First-principles data

## SiO2 (amorphous, 4.1 surface OH per nm²), surface O atom (bonded to 2 Si; 2.8 Å below the surface's top heavy atom; one of 14 alike)
r2SCAN ΔSCF on r2SCAN+rVV10 geometries results
remark: its lab check passed, but had no case like this; one small patch, and a learned potential made the glass; the surface is metastable, as it has a lower form
oxygen 1s ionisation energy referred to the vacuum level and calibrated against one measured line: 538.15 eV
O 1s core-level shift with respect to the substrate line: -0.05 eV
O 1s core-level shift excluding final-state screening, relative to the same line of the substrate: -0.14 eV
O 1s core-level shift from the substrate line (final-state part only): 0.09 eV

## hydroxylated monoclinic HfO2(-111), with 2.3 terminal OH and 2.3 bridging OH per nm², surface O atom (bonded to 2 H and Hf; donating an H bond to O; 0.1 Å above the adsorbate-free surface's top heavy atom) beside intact adsorbed ZrCl4, coverage 0.76 per nm²
PBEsol ΔSCF on r2SCAN+rVV10 geometries results
remark: its lab check passed, but had no case like this; at best metastable, as a reacted form is lower; a bond of the surface opens
O 1s XPS peak position on a binding-energy scale zeroed at the adsorbate-free surface's vacuum level and calibrated with one measured line: 538.73 eV
O 1s core-level shift with respect to the substrate line: 3.38 eV

## hydroxylated monoclinic ZrO2(-111), with 4.5 bridging OH per nm², surface O atom (bonded to H and 2 Zr, and to Hf of the adsorbate; 0.2 Å below the adsorbate-free surface's top heavy atom) beside the adsorbed product of the step O-HfCl3* + H2O → O-HfCl2(OH)* + HCl (earlier: HfCl4 binds at O-H and loses Cl as HCl), coverage 0.75 per nm²
PBEsol ΔSCF on r2SCAN+rVV10 geometries results
remark: its lab check passed, but had no case like this; the product may have lower forms
O 1s XPS peak position on a binding-energy scale zeroed at the adsorbate-free surface's vacuum level and calibrated with one measured line: 536.79 eV
O 1s core-level shift with respect to the substrate line: 1.96 eV

## Si(100)-(2×1) slab with one OH at the same end of every dimer in a row and one H at the opposite end, surface O atom (bonded to H and Si, and to Al of the adsorbate; donating an H bond to O; level with the adsorbate-free surface's top heavy atom) beside intact adsorbed AlMe3, adsorbed at an areal density of 0.85/nm²
r2SCAN ΔSCF on r2SCAN+rVV10 geometries results
remark: its lab check passed, but had no case like this; at best metastable, as a reacted form is lower
O 1s XPS peak position on a binding-energy scale zeroed at the adsorbate-free surface's vacuum level and calibrated with one measured line: 537.37 eV

## Al2O3 (amorphous, 7.2 surface OH per nm²), O atom (in CH3O3S; bonded to S; accepting an H bond from O; one of 2 alike) of reacted MeSO3H (split into CH3O3S (on Al) and H (on O)), adsorbed at an areal density of 0.90/nm²
PBEsol ΔSCF on r2SCAN+rVV10 geometries results
remark: its lab check passed, but had no case like this; one small patch, and a learned potential made the glass; the surface is metastable, as it has a lower form; other products may be lower
O 1s XPS peak position on a binding-energy scale zeroed at the adsorbate-free surface's vacuum level and calibrated with one measured line: 537.41 eV
O 1s core-level shift with respect to the substrate line: 1.37 eV

## hydroxylated (0001) surface of wurtzite ZnO with 5.6 bridging OH groups per nm², surface O atom (bonded to 3 Zn, and to Zn of the adsorbate; level with the adsorbate-free surface's top heavy atom) beside the adsorbed product of the step O-ZnEt* + O3 → O-Zn(CH2CH2-OOOH)* (earlier: ZnEt2 binds at O-H and loses Et as C2H6), adsorbed at an areal density of 0.92/nm²
HSE06 ΔSCF on r2SCAN+rVV10 geometries results
remark: its lab check passed, but had no case like this; the slab has an unscreened polarization field; the slab's own field lowers the top's lines by roughly 0.2 eV against the substrate's; the product may have lower forms
O 1s XPS peak position on a binding-energy scale zeroed at the adsorbate-free surface's vacuum level and calibrated with one measured line: 532.50 eV
O 1s core-level shift with respect to the substrate line: -0.61 eV